DFT results

HSE06 ΔSCF on r2SCAN geometries predicts that the W_Hf–V_O center in ordered Hf0.5Zr0.5O2 (No. 7) (polar orthorhombic phase, Hf and Zr in alternate (001) planes, charge +2, on the O site with 2 Hf at 2.13 to 2.25 Å and 2 Zr at 2.13 to 2.26 Å, atom: Hf with 6 O at 2.01 to 2.22 Å, 2.4 Å from the defect) (remark: such values missed their lab check, which had only other elements; the ground state's spin is unsure; the frozen core may make Hf's shifts 10 to 20% too large) has a Hf 4f core-level binding energy shift from the defect-free crystal of 0.01 eV.

r2SCAN+rVV10 predicts that one Ga atom on free-standing monolayer 1H-WSe2 with a vacancy of one W and three of its Se neighbours (cut from the upper face) (remark: not checked against measurements; a trap on the path costs more to leave; from below, a trap on the path costs more to leave; leaving the opening costs more) has a crossing barrier from the upper face to the lower face, with the landed adatom as initial state of 0.39 eV and a penetration barrier from below, relative to the landing site of 0.28 eV.

DFT-r2SCAN gives the He–vacancy complex in wolfram (No. 223) (the lowest of the inequivalent W sites, vacancies in equilibrium, under 1 bar of He, if no compound forms) (remark: not checked against measurements) a log₁₀ solubility of He (He/host atomic ratio) at 100 °C of -81.8, a log₁₀ solubility of He (He/host atomic ratio) at 400 °C of -48.1 and a log₁₀ solubility of He (He/host atomic ratio) at 800 °C of -32.4.

DFT-r2SCAN predicts that the 36 Ga atoms in amorphous In-Ga-Zn oxide (In:Ga:Zn = 2:3:1) (defect-free, quenched sample 7) (remark: such values missed their lab check; a learned potential made the glass) has a mean absolute ⁷¹Ga NQCC (C_Q) over all Ga nuclei of 17.7 MHz, a magnitude of the ⁷¹Ga quadrupole coupling constant C_Q averaged over the 28 atoms with 4 O nearest neighbors of 16.7 MHz and a magnitude of the ⁷¹Ga quadrupole coupling constant C_Q averaged over the 8 atoms with 5 O nearest neighbors of 21.2 MHz.

ωB97M-V/C-PCM//B3LYP-D4 predicts that the aqueous acid hydrolysis with H3O⁺ of the Hf–O bond of Hf(OH)3–OSi(OH)3 (cluster model of Hf silicate) (microsolvated by 3 additional H2O, c(etchant) = 1 mol/L, bond hydrolysis) (remark: this method missed its lab check; includes the metal's uptake of water; the metal may hold too few waters; forms with a further bridge, which can be much lower, were left out) has an activation free energy ΔG‡ for breaking the Hf-O bond at 25 °C (referenced to infinitely separated reactants) of -24.8 kJ mol⁻¹.

PBEsol ΔSCF on r2SCAN+rVV10 geometries gives a Cl atom (bonded to Si, and to Hf of the surface) of intact adsorbed Si2Cl6 on clean monoclinic HfO2(001) surface (0.95 nm⁻² coverage) (remark: not checked against measurements; the surface is metastable, as it has a lower form; at best metastable, as a reacted form is lower) a Cl 2p3/2 core-level shift (CLS) from the line of Cl bound to Si in gas-phase Si2Cl6 of -1.24 eV.

PBEsol ΔSCF on r2SCAN geometries gives C on O's site next to interstitial Li in alpha-quartz SiO2 (P3221) (charge -1, atom: O with 1 Si at 1.55 Å and 1 Li at 1.76 Å, 1.8 Å from the defect) (remark: such values missed their lab check) an O 1s core-level binding energy shift from the defect-free crystal of -3.82 eV.

LAK on r2SCAN geometries predicts that an O atom (of a hydroxyl; neighbours Zn at 2.10 Å (which has 4 O), In at 2.15 Å (5 O), In at 2.23 Å (5 O); H at 1.016 and 2.27 Å; 1.02 Å from the defect) at two interstitial H from a split H2 (charge 0; as one H on metal and a hydroxyl; the metals nearest to either H are Zn at 1.8 Å, In at 2.0 Å, Zn at 2.5 Å, In at 2.6 Å and In at 2.6 Å) in a-InZnO (In:Zn = 2:1) (remark: such values missed their lab check; a learned potential made the glass; the sign means little, as η is near 1) has a ¹⁷O NMR quadrupolar coupling parameter C_Q of -2.83 MHz and an EFG asymmetry parameter η of 0.71.

HSE06 on r2SCAN geometries gives an O atom (bonded to 1 Ga and 2 Zn at 1.80 to 1.93 Å) in amorphous In-Ga-Zn oxide (In:Ga:Zn = 1:1:2) (defect-free, quenched sample 7) (remark: such values missed their lab check; a learned potential made the glass) a ¹⁷O NMR quadrupolar coupling parameter C_Q of -4.63 MHz.

DFT-r2SCAN predicts that the Y_Ca–F_i center in fluorite calcium difluoride (minimum-energy configuration at every charge state) (remark: not checked against measurements) has a relaxation volume of the defect with charge 0 of 3.9 Å³, a minimum dE_f/dε over defect orientations for biaxial tensile strain in the (001) plane, charge state 0 of -35 meV/%, a maximum dE_f/dε over defect orientations for biaxial tensile strain in the (001) plane, charge state 0 of -30 meV/%, a dE_f/dε for uniaxial stress ∥ [110] (ε > 0 in tension, q = 0, min. over orientations) of -9 meV/% and a dE_f/dε for uniaxial stress ∥ [110] (ε > 0 in tension, q = 0, max. over orientations) of -8 meV/%.

HSE06-D3(BJ)//r2SCAN+rVV10 with a ωB97M-V cluster correction predicts that the etch step (*Si)2SiI2 + I(g) → (*Si)SiI3 + *Si• (I• breaking the Si-Si back bond; once the site has reacted with 1 HI) on mono-H-terminated Si(100)-(2×1) (one H bonded to each dimer atom) (cell area 1.18 nm²) (remark: r2SCAN+rVV10 missed its lab check on barriers; a barrierless path may exist; a structure isn't fully relaxed; its electronic state is in doubt; semilocal DFT tends to lower or remove radicals' barriers; without the halogen atom's spin-orbit coupling) has a ΔE_TS (relative to the separated reactants) of -0.12 eV.

DFT-HSE06 gives Y_Sn in tetragonal rutile tin(IV) oxide (spin magnetic moments of 1 and 0 μB in charge states 0 and -1, respectively) (remark: from an extrapolated curve; such barriers missed their lab check, and real ones can be far lower) a Marcus barrier for electron capture in charge state 0 of 0.29 eV, a ΔE_b for hole capture, q = -1 (classical, from potential energy curves along the configuration coordinate) of 0.07 eV and a Marcus-theory energy barrier to hole capture, initial charge -1 of 0.08 eV.

DFT-r2SCAN gives Ag_Al in ordered In0.5Al0.5P (No. 115) (remark: this charge state isn't settled) a Q_Bader(Ag), q = +1 of 0.23 e and a Q_Bader(Ag), q = 0 of 0.21 e.

DFT-HSE06 predicts that a near-interface Ga vacancy, HfO2 on (110) GaAs (7.1 Å deep in GaAs at the lower interface 2, GaAs(110)/HfO2, 4 As neighbours) (remark: one site in one model; this method missed its lab check) has an A_iso(75As) of the atom with the highest spin population, q = -2 of 357.8 MHz.

HSE06 on r2SCAN geometries gives an O atom (bonded to 3 Ga and 1 Zn; to 3 Ga without the defect; 3.24 Å from the defect) at interstitial H (charge -1; as a hydroxyl; nearest metals Zn at 2.5 Å, Ga at 2.5 Å, Ga at 2.6 Å, Ga at 2.6 Å and Ga at 2.8 Å) in amorphous Ga-Zn oxide (Ga:Zn = 5:1) (remark: such values missed their lab check; a learned potential made the glass; metals trap two of the electrons) a ¹⁷O NMR quadrupolar coupling parameter C_Q of 3.80 MHz.

r2SCAN+rVV10 gives the reaction P-O + H2S → P-SH + H-O of one molecule with one P-O bond in borophosphosilicate glass with three B and two P to 14 Si (modelled as Si28B6P4O75) (at one 1.57 Å bond picked for a low transition state and for a low product, with the attacked P bonded to 4 O, and the leaving O to 1 P and 1 Si at an angle of 151° to the bond, in the product) (remark: the glass is a bond-switching model) a P–O distance (attacked atom to leaving atom) of 3.10 angstrom, a P–S distance (attacked atom to the molecule's S) of 2.05 angstrom, a distance of the transferred hydrogen atom from the molecule's sulfur atom of 4.34 angstrom and a distance between the leaving O and the transferred H of 0.99 angstrom.